Simulation summary

## H/Ge(110), reaction BCl3(g) + H* → BCl2* + HCl(g) (exchange with a surface group; the two bonds swap partners) at a surface Ge atom, 1.36 nm² supercell
ωB97M-V//r²SCAN+rVV10 with a CCSD(T) cluster correction results
remark: not checked against measurements
energy barrier measured from the adsorbed state: 1.99 eV
ΔE$_{TS}$ with reactants at infinite separation as reference: 1.67 eV
reverse barrier from the adsorbed products: 1.19 eV
effective energy barrier including the desorption step (largest climb from any state to any later state): 1.99 eV

## aluminum nitride (AlN) [P6$_3$mc], hexagonal wurtzite, compressive loading parallel to [0001], cell otherwise free to deform
HSE06 on r²SCAN geometries results
remark: on a coarse k-mesh that may miss the band edges
band gap at the r2SCAN maximum stress: 5.20 eV

## atomic C adsorbed on N-terminated ε-TaN(10-11)
optB88-vdW//rev-vdW-DF2 results
remark: the same calculation in rev-vdW-DF2 missed its lab check
formation energy (reference species: CH$_4$(g), H$_2$(g)): 1.68 eV

## rutile titanium dioxide [P4$_2$/mnm], missing Ti atom, charge -1, spin 1/2, about C1 symmetry, nucleus: Ti with 6 O at 1.80 to 2.37 Å, 3.23 Å from the atom with the most spin
HSE06 results
remark: this charge is never the stable one; the state is in doubt
atomic d spin population ρ$_d$ (PAW sphere): -0.002 electrons

## reaction SiF* → F* + Si* on Si-terminated CoSi$_2$(111)
harmonic transition-state theory on RPBE//rev-vdW-DF2 results
remark: the saddle has no imaginary mode on a rigid slab
log10 of the rate constant of the forward reaction in s⁻¹ at 200 °C: 0.8
log10 of the rate constant of the forward reaction in s⁻¹ at 300 °C: 2.9
log10 of the rate constant of the forward reaction in s⁻¹ at 400 °C: 4.4
log10 k$_b$ (s⁻¹ per site, unit coverages) at 300 °C: 6.5

## dissociative (e,2e) reaction of gas-phase HfFCl leading to neutral HfCl and the F⁺ ion
r²SCAN-D4//ωB97X-D3(BJ) results
remark: not checked against measurements
thermochemical threshold at 0 K: 24.51 eV

## α-Al2O3 [R-3c], interstitial Ta
DD-RSH-CAM results
distance between Ta and its nearest neighbor O in the +3 charge state: 1.89 Å
distance between Ta and its nearest neighbor O in the +1 charge state: 2.14 Å
distance between Ta and its nearest neighbor O in the -2 charge state: 2.17 Å
distance between Ta and its nearest neighbor O in the -3 charge state: 2.19 Å

## substrate-free HfO$_2$ film with a thickness of 8 cation layers, cut parallel to the (101) plane of the polar Pca21 crystal, c as polar axis, peroxo groups on both surfaces from 3 additional O per 36 Å² on each
r²SCAN+rVV10 results
remark: not checked against measurements; it may have no barrier to the lower form; only metastable
mean bond length of peroxide O bound to 3 cations (at the polarization's positive face): 2.27 Å
mean Bader charge of peroxide O bound to 3 cations (at the polarization's positive face): -0.74 e

## methyl-terminated amorphous SiO$_2$ with residual OH (2.8 Si-CH$_3$ and 1.4 OH per nm²), a model of SiOCH, reaction O-[C3H9Si]* + Ru(EtCp)(dmpd) → O-Ru(EtCp)* + [C3H9Si]dmpd (Ru(EtCp)(dmpd) = (2,4-dimethylpentadienyl)(ethylcyclopentadienyl)ruthenium) at a full inhibitor layer of (dimethylamino)trimethylsilane (bound by SiMe3(NMe2) + H* → SiC3H9* + C2H7N; 0.7 per nm²), lateral cell area 1.45 nm², under 10 Pa of gas
transition-state theory on optB88-vdW//r²SCAN+rVV10 results
remark: not checked against measurements; one patch of a glass that a learned potential made; the slab may have a lower form; with estimated vibrations
log10 of the rate constant from the adsorbed state in s⁻¹ at 250 °C: -16.3

## cluster of 2 Al atoms on a MoS$_2$ monolayer, most stable configuration found, no reaction with the surface
HSE06+D3(BJ)//r²SCAN+rVV10 results
remark: the same calculation in r2SCAN+rVV10 missed its lab check
E$_b$/n relative to isolated gas-phase atoms (positive = bound): 1.77 eV

## a single Ru adatom on Mo(110) with Ta in a quarter of its top layer
transition-state theory on r²SCAN+rVV10 results
remark: not checked against measurements; the added element's arrangement is assumed
adatom hop rate per path along the easy diffusion direction at 25 °C: 0.0035 s⁻¹
adatom hop rate per path along the easy diffusion direction at 100 °C: 3.2 s⁻¹
adatom hop rate per path along the easy diffusion direction at 250 °C: 7600 s⁻¹
adatom hop rate per path along the easy diffusion direction at 400 °C: 560000 s⁻¹

## an isolated pair of neutral O atoms, lowest electronic state found, head-on collision, by centre-of-mass energy
scalar-relativistic LDA results
remark: not checked against measurements; the basis may hold a barely bound electron too tightly
turning-point distance for a collision energy of 30 eV: 0.714 Å

## Si$_{32}$P$_4$O$_{74}$ supercell representing PSG with Si/P = 8, reaction Si-O + HCl → Si-Cl + H-O of one molecule with one Si-O bond, one bond chosen for product stability, 1.63 Å long, coordination 4 O at the attacked Si and 2 Si at the leaving O, angle at that O 137°
transition-state theory on r²SCAN+rVV10 results
remark: not checked against measurements; the glass is a bond-switching model; rough, as the saddle's unstable mode wasn't resolved; no tunnelling or back reaction
log10 of the reaction rate per bond in s⁻¹ at 400 °C, in equilibrium with the gas at 1 bar: -12.1
log10 of the reaction rate per bond in s⁻¹ at 900 °C, in equilibrium with the gas at 1 bar: -4.7

## RhAl [Pm-3m], slip by [001] on (110), under 3% tensile strain along the plane's normal, counting the work against that constant stress
RPBE on r²SCAN geometries results
remark: not checked against measurements
unstable stacking fault energy γ$_{usf}$ with relaxation only normal to the slip plane: 965 mJ/m²

## an O vacancy in amorphous In-Ga-Zn oxide (In:Ga:Zn = 3:1:2), mean over samples
HISS results
remark: a learned potential made the glass; not checked against measurements; some of its traps are shallow in r2SCAN, and may ionise in a larger cell
CTL (+2/0) depth from the CBM, most stable site at each charge: -0.15 eV

## hydrogen-passivated silicon (001) 2×1 surface at −3.0% strain parallel to the surface, neutral C atom on Si's site, 2.22 nm² supercell
HSE06-D3(BJ)//r²SCAN+rVV10 results
remark: r2SCAN+rVV10 missed its lab check
segregation energy from layer 9 to layer 6, negative if favorable: -0.04 eV